Simulation summary

1T-vanadium diselenide, Sc_V center, 1 in 9 by r²SCAN (remark: doubtful: it includes the strain energy of another functional's geometry) → energy of substitution -1.64 eV